Calculated properties

formula & space group & system & functional & result \\
\hline
intermetallic Ti₆MoCu & I4/mmm, tetragonal & neutral Cu monovacancy, cell size N_atoms = 32 & optPBE-vdW & mean density of states in a window of roughly ±0.4 eV centred on E_F 1.306 states/eV per atom \\
intermetallic La₁₄YAl & P4/mmm, tetragonal & neutral La monovacancy (site 1 of 5), cell size N_atoms = 32 & HSE & mean density of states in a window of roughly ±0.4 eV centred on E_F 1.191 states/eV per atom \\
NbGe2 & P3212 & Mo substituting for Nb, 1 in 9 & vdW-DF3-opt1 & mean density of states in a window of roughly ±0.4 eV centred on E_F 0.363 states/eV per atom \\
Fe5Al3 & Im-3m & - & GGA-PBEsol & mean density of states in a window of roughly ±0.4 eV centred on E_F 1.024 states/eV per atom; DOS spin polarization near E_F -28.32 %; maximum local spin moment 2.151 μ_B \\
intermetallic Ta₂CrMn₈Al & P3m1, trigonal & - & GGA-PBEsol & mean density of states in a window of roughly ±0.4 eV centred on E_F 1.210 states/eV per atom; DOS spin polarization near E_F -0.85 %; maximum local spin moment 0.564 μ_B \\
CaYIr4 & F-43m & neutral H interstitial, 24-atom cell & GGA-PBEsol & mean density of states in a window of roughly ±0.4 eV centred on E_F 0.743 states/eV per atom \\
Y3Rh3In2 & P63/mcm & - & HSE & mean density of states in a window of roughly ±0.4 eV centred on E_F 0.510 states/eV per atom \\
intermetallic Cu₂Al₃ & P3̄m1, trigonal & Rh on the Cu site, 1 out of 18 & GGA-PBEsol & mean density of states in a window of roughly ±0.4 eV centred on E_F 0.252 states/eV per atom \\